DFT results

Fe2Co2PtNi (space group P-3m1), (10-10) surface, 3.5 Å film by BEEF-vdW => density of states within about 0.2 eV of the Fermi energy 0.798 states/eV per atom, near-E_F spin polarization -54.74 %, largest local magnetic moment (spin contribution) 2.968 μ_B
Cr3Si-type Nb3Rh by r²SCAN+SOC => density of states within about 0.4 eV of the Fermi energy 0.813 states/eV per atom
Pt3O4 (space group Pm-3n) by SOGGA => density of states within about 0.4 eV of the Fermi energy 0.697 states/eV per atom
Zr-Cu-Zn compound ZrCu2Zn (space group Fm-3m) by DFT (PBEsol) => density of states within about 0.2 eV of the Fermi energy 0.327 states/eV per atom, mean Fermi velocity ⟨v_F⟩ 5.608 10⁵ m/s
Ni5Zn2As (nickel zinc arsenide) (space group I4/mmm) by hybrid DFT (HSE06) => density of states within about 0.2 eV of the Fermi energy 0.373 states/eV per atom
As1 N2 S2 Y6 (space group C2/m) by DFT (PBEsol) => volume per atom 19.8 A^3/atom
Mn-Rh-Co-Ga compound MnRhCoGa (space group F-43m), (110) surface plane, 4.1 Å film by DFT (PBEsol) => net spin moment 1.19 μB per atom
Al3N2As (space group Cmc21) by hybrid DFT (HSE06) => volume per atom 13.4 A^3/atom